First-principles data

AgAlS2 (P3m1), -1% biaxial strain in the (10-10) plane by B1WC -> theoretical min. direct gap 2.998 eV [measured: unstrained AgAlS2 (chalcopyrite, I-42d): band gap 3.13 eV]
CaZn2S2Te (P3m1) by PET-MAD-S 1.6+D3(BJ) (machine-learned potential) -> atomic volume 25.8 A^3/atom
Ta2WSi6 (C222) by HSE06 -> min. optical phonon freq. at Γ (imag. as negative) 133.5 cm-1
MgCu2SiO3Se (Cm) by PBEsol (remark: doubtful) -> m_h* (harmonic average over directions) 0.836 m0
La2Ga2Te3Se (Pm) by r2SCAN -> heat of formation -1.36 eV atom⁻¹
W3SnSe4Te4 (Pmm2) by r²SCAN+rVV10 -> atomic volume 25.2 A^3/atom
Sc6Bi2PS3 (C2/m) by r²SCAN+SOC -> atomic volume 20.9 A^3/atom
Cs2KBr3 (P-3m1) by evGW@r²SCAN -> theoretical min. direct gap 7.704 eV